{"compound": "amorphous In-Zn mixed oxide with a molar In-to-Zn ratio of 1:5", "system": "O atom (bonded to 2 In and 2 Zn at 1.93 to 2.30 Å), no defects, quench #6", "method": "r2SCAN meta-GGA", "remark": "such values missed their lab check; a learned potential made the glass", "¹⁷O quadrupolar coupling constant C_Q [MHz]": -2.49, "EFG asymmetry parameter η": 0.85}
{"compound": "amorphous InGaZnO_x (In/Ga/Zn molar ratio 2/1/2)", "system": "O atom (bonded to 1 In, 1 Ga and 1 Zn; 2.79 Å from the defect) at an O vacancy (charge +2; the missing O was bonded to 2 In and 1 Ga; nearest metals Ga at 2.0 Å, In at 2.4 Å, In at 2.4 Å, Zn at 3.1 Å and Ga at 3.3 Å)", "method": "LAK on r2SCAN geometries", "remark": "such values missed their lab check; a learned potential made the glass", "¹⁷O quadrupolar coupling constant C_Q [MHz]": 4.93}
{"compound": "amorphous form of Ga2O3", "system": "O atom (bonded to 3 Ga at 1.89 to 1.92 Å) (the lower in coupling of 2 such), no defects, quench #8", "method": "r2SCAN meta-GGA", "remark": "such values missed their lab check; a learned potential made the glass", "¹⁷O quadrupolar coupling constant C_Q [MHz]": 5.56, "EFG asymmetry parameter η": 0.08}
{"compound": "amorphous Ga-Zn oxide (Ga:Zn = 5:1)", "system": "O atom (bonded to 2 Ga and 1 Zn; 2.98 Å from the defect) at interstitial H (charge +1; as a hydroxyl; nearest metals Ga at 2.4 Å, Zn at 2.5 Å, Ga at 3.0 Å, Ga at 3.1 Å and Ga at 3.2 Å)", "method": "r2SCAN meta-GGA", "remark": "such values missed their lab check; a learned potential made the glass", "¹⁷O quadrupolar coupling constant C_Q [MHz]": 5.63, "EFG asymmetry parameter η": 0.44}
{"compound": "amorphous Ga-Zn mixed oxide with a molar Ga-to-Zn ratio of 1:5", "system": "O atom (bonded to 1 Ga and 3 Zn; 2.83 Å from the defect) at an O vacancy holding one H (charge +1; as H on metal; the missing O was bonded to 1 Ga and 2 Zn; nearest metals Ga at 1.8 Å, Zn at 1.9 Å, Zn at 2.4 Å, Zn at 3.3 Å and Zn at 3.6 Å)", "method": "r2SCAN meta-GGA", "remark": "such values missed their lab check; a learned potential made the glass; the sign means little, as η is near 1", "¹⁷O quadrupolar coupling constant C_Q [MHz]": -2.09, "EFG asymmetry parameter η": 0.96}
{"compound": "amorphous InGaZnO_x (In/Ga/Zn molar ratio 1/3/6)", "system": "O atom (bonded to 2 Ga and 1 Zn; 3.15 Å from the defect) at an O vacancy holding one H (charge -1; as H on metal; the missing O was bonded to 4 Zn; nearest metals Zn at 1.6 Å, Zn at 1.8 Å, Zn at 1.8 Å, Zn at 2.3 Å and Zn at 3.1 Å)", "method": "LAK on r2SCAN geometries", "remark": "such values missed their lab check; a learned potential made the glass; metals trap two of the electrons, and in HSE06 such forms are almost never as stable as charge +1", "¹⁷O quadrupolar coupling constant C_Q [MHz]": 5.58}
{"compound": "amorphous In-Ga mixed oxide with a molar In-to-Ga ratio of 2:1", "system": "O atom (bonded to 2 In and 1 Ga at 1.88 to 2.12 Å), no defects, quench #4", "method": "r2SCAN meta-GGA", "remark": "such values missed their lab check; a learned potential made the glass", "¹⁷O quadrupolar coupling constant C_Q [MHz]": 3.60, "EFG asymmetry parameter η": 0.41}
{"compound": "amorphous InGaZnO_x (In/Ga/Zn molar ratio 3/2/1)", "system": "O atom (bonded to 2 In and 2 Ga at 1.84 to 2.39 Å), no defects, quench #5", "method": "HSE06 on r2SCAN geometries", "remark": "such values missed their lab check; a learned potential made the glass", "¹⁷O quadrupolar coupling constant C_Q [MHz]": 3.71}
{"compound": "amorphous InGaZnO_x (In/Ga/Zn molar ratio 1/1/4)", "system": "O atom (of a hydroxyl; neighbours Zn at 1.98 Å (which has 3 O), Zn at 2.01 Å (4 O), Zn at 2.15 Å (5 O); H at 1.002 Å; 1.0 Å from the defect) at interstitial H (charge -1; as a hydroxyl; nearest metals Zn at 2.3 Å, Zn at 2.7 Å, Zn at 2.7 Å, Ga at 2.8 Å and In at 2.8 Å)", "method": "LAK on r2SCAN geometries", "remark": "such values missed their lab check; a learned potential made the glass; metals trap two of the electrons, and in HSE06 such forms are almost never as stable as charge +1; includes a lasting rearrangement of the glass", "¹⁷O quadrupolar coupling constant C_Q [MHz]": -3.94, "EFG asymmetry parameter η": 0.53}
{"compound": "amorphous form of In2O3", "system": "O atom (bonded to 4 In; 2.46 Å from the defect) at interstitial H (charge -1; as H on metal; nearest metals In at 1.9 Å, In at 2.0 Å, In at 2.9 Å, In at 3.3 Å and In at 3.4 Å)", "method": "HSE06 on r2SCAN geometries", "remark": "such values missed their lab check; a learned potential made the glass; the structure isn't a minimum in HSE06; usually not the lowest form at this charge", "¹⁷O quadrupolar coupling constant C_Q [MHz]": 1.90}
{"compound": "amorphous In-Zn oxide (In:Zn = 1:3)", "system": "O atom (bonded to 1 In and 2 Zn; 3.09 Å from the defect) at an O vacancy holding one H (charge -1; as H on metal; the missing O was bonded to 1 In and 3 Zn; nearest metals Zn at 1.5 Å, Zn at 1.9 Å, In at 2.2 Å, Zn at 2.7 Å and Zn at 2.9 Å)", "method": "r2SCAN meta-GGA", "remark": "such values missed their lab check; a learned potential made the glass; it may ionize in a larger cell; metals trap two of the electrons, and in HSE06 such forms are almost never as stable as charge +1", "¹⁷O quadrupolar coupling constant C_Q [MHz]": 4.59, "EFG asymmetry parameter η": 0.11}
{"compound": "amorphous In-Ga-Zn oxide (In:Ga:Zn = 2:1:3)", "system": "O atom (bonded to 4 Zn; 2.97 Å from the defect) at interstitial H (charge -1; as a hydroxyl; nearest metals Zn at 2.4 Å, Ga at 2.4 Å, Zn at 2.4 Å, Zn at 2.7 Å and Ga at 3.1 Å)", "method": "LAK on r2SCAN geometries", "remark": "such values missed their lab check; a learned potential made the glass; it may ionize in a larger cell; metals trap two of the electrons, and in HSE06 such forms are almost never as stable as charge +1", "¹⁷O quadrupolar coupling constant C_Q [MHz]": 2.55}
{"compound": "amorphous In-Zn oxide (In:Zn = 2:1)", "system": "O atom (neighbours Zn at 1.92 Å (which has 5 O), Zn at 1.94 Å (4 O), In at 2.15 Å (4 O); 3.05 Å from the defect) at an O vacancy holding one H (charge +1; as H on metal; the missing O was bonded to 3 In; nearest metals In at 1.7 Å, In at 2.0 Å, In at 3.3 Å, Zn at 3.5 Å and In at 3.6 Å)", "method": "LAK on r2SCAN geometries", "remark": "such values missed their lab check; a learned potential made the glass; includes a lasting rearrangement of the glass", "¹⁷O quadrupolar coupling constant C_Q [MHz]": 3.18, "EFG asymmetry parameter η": 0.25}
{"compound": "amorphous In-Ga mixed oxide with a molar In-to-Ga ratio of 1:2", "system": "O atom (bonded to 1 In and 2 Ga; to 2 In and 1 Ga without the defect; 1.58 Å from the defect) at an O vacancy (charge +2; the missing O was bonded to 1 In and 3 Ga; nearest metals Ga at 1.8 Å, Ga at 2.3 Å, In at 2.8 Å, Ga at 3.2 Å and Ga at 3.5 Å)", "method": "r2SCAN meta-GGA", "remark": "such values missed their lab check; a learned potential made the glass", "¹⁷O quadrupolar coupling constant C_Q [MHz]": 6.46, "EFG asymmetry parameter η": 0.61}
{"compound": "amorphous InGaZnO_x (In/Ga/Zn molar ratio 3/1/1)", "system": "O atom (bonded to 3 In and 1 Ga; 3.42 Å from the defect) at interstitial H (charge +1; as a hydroxyl; nearest metals Zn at 2.2 Å, In at 2.4 Å, In at 2.6 Å, Ga at 2.6 Å and In at 2.9 Å)", "method": "HSE06 on r2SCAN geometries", "remark": "such values missed their lab check; a learned potential made the glass", "¹⁷O quadrupolar coupling constant C_Q [MHz]": -2.82}
{"compound": "amorphous In-Ga-Zn oxide (In:Ga:Zn = 5:1:3)", "system": "O atom (bonded to 2 In and 2 Zn; 3.58 Å from the defect) at interstitial H (charge -1; as a hydroxyl; nearest metals In at 2.5 Å, In at 2.5 Å, Zn at 2.5 Å, In at 2.6 Å and In at 2.7 Å)", "method": "HSE06 on r2SCAN geometries", "remark": "such values missed their lab check; a learned potential made the glass; it may ionize in a larger cell; metals trap two of the electrons, and in HSE06 such forms are almost never as stable as charge +1; includes a lasting rearrangement of the glass", "¹⁷O quadrupolar coupling constant C_Q [MHz]": 3.10}